First-principles data

According to HSE06 ΔSCF on r2SCAN+rVV10 geometries, a C atom (bonded to 3 H and C; one of 3 alike) of intact adsorbed AlEt3 on Si(100)-(2×1), with one NH2 and one H on each dimer, and every NH2 on the same side of the row (coverage 0.85 per nm²) (remark: not checked against measurements) has a core-level C 1s binding-energy shift (relative to C bonded to 3 H and C in gaseous AlEt3) of -1.82 eV.
According to RPBE, Ru_Cu at the θ-CuAl2(001)/TiN(001) CSL interface with Al termination of the θ-CuAl2 (Γ = 1/0.72 atoms/nm², 1:4 interface supercell, twisted by 0°, TiN lattice strained 0.3% and 0.3%) (remark: the same calculation in r2SCAN missed its lab check; an idealized interface, with no sites tried inside the TiN) has a Rice-Wang change in the work of separation per solute atom (negative if embrittling) (solute on the TiN fracture surface) of 5.40 eV.
At the RPBE//rev-vdW-DF2 level, the reaction SiHCl3* → SiCl3* + H* on Si-terminated PtSi(011) (axes b < a < c) precovered with 3.8 CH2CHCH2 per nm² (in-plane cell area 1.58 nm²) (remark: the barrier may be too high, as the path starts above the reactants' lowest state) shows an energy of the transition state relative to the gas-phase reactant of 1.63 eV.
At the r2SCAN+rVV10 level, CF2 adsorbed on bare InAs(110) (coverage 0.64 per nm², intact) (remark: this method missed its lab check; a bond of the surface opens) shows an adsorption energy (negative if bound) of -1.13 eV.